We ran DFT (r2SCAN) on LaCrAsO (space group P4/nmm) and found that its nearest-neighbour bond length d(La–O) is 2.38 Å and its nearest-neighbour bond length d(Cr–As) is 2.53 Å.
We ran DFT (r2SCAN) on AuOF (space group R-3) and found that its nearest-neighbour bond length d(Au–F) is 1.92 Å and its nearest-neighbour bond length d(Au–O) is 1.98 Å.
We ran r²SCAN+rVV10 on silver antimony sulfide (space group Pnma) and found that its nearest-neighbour bond length d(Sb–S) is 2.44 Å and its nearest-neighbour bond length d(Ag–S) is 2.50 Å.
We ran r²SCAN+U+rVV10 on Sr3Fe2O5Br2 (space group I4/mmm) and found that its nearest-neighbour bond length d(Fe–O) is 1.87 Å, its nearest-neighbour bond length d(Sr–O) is 2.53 Å and its nearest-neighbour bond length d(Sr–Br) is 3.12 Å.
When CuGaTeSe (space group I2_12_12_1) is calculated with r²SCAN+rVV10, the nearest-neighbour bond length d(Cu–Se) is 2.42 Å, the nearest-neighbour bond length d(Ga–Se) is 2.46 Å and the nearest-neighbour bond length d(Cu–Te) is 2.54 Å.
When RbLiS (space group P4/nmm) is calculated with DFT (r2SCAN), the nearest-neighbour bond length d(Li–S) is 2.55 Å and the nearest-neighbour bond length d(Rb–Li) is 3.32 Å.
When Zr3GaC2 (space group P6_3/mmc) is calculated with DFT (r2SCAN), the nearest-neighbour bond length d(Zr–C) is 2.26 Å and the nearest-neighbour bond length d(Zr–Ga) is 2.98 Å.
When CsCuO2 (space group Cmcm) is calculated with DFT (r2SCAN), the nearest-neighbour bond length d(Cu–O) is 1.82 Å and the nearest-neighbour bond length d(Cs–O) is 2.96 Å.
When Magnéli phase V5O9 (space group P-1) is calculated with r²SCAN+U, the nearest-neighbour bond length d(V–O) is 1.72 Å.
When FeMoO4Cl (space group P4/nmm) is calculated with r²SCAN+U+rVV10, the nearest-neighbour bond length d(Mo–O) is 1.76 Å, the nearest-neighbour bond length d(Fe–O) is 1.96 Å and the nearest-neighbour bond length d(Fe–Cl) is 2.28 Å.
We ran DFT (r2SCAN) on Y8Rh5C12 (space group C2/m) and found that its d_NN(C–C) is 1.29 Å, its nearest-neighbour bond length d(Rh–C) is 1.95 Å and its nearest-neighbour bond length d(Y–C) is 2.35 Å.
When Ca2(O2)F2 (space group C2/m) is calculated with DFT (r2SCAN), the d_NN(O–O) is 1.49 Å and the nearest-neighbour bond length d(Ca–F) is 2.34 Å.